First-principles data

We ran HSE06+D3(BJ) on CdI2-type hafnium(IV) selenide ([0001] axis strained uniaxially by +0.5%) and found that its calculated E_gap is 1.15 eV. Experiment gives HfSe2 (P-3m1) a band gap of 1.13 eV (n-type).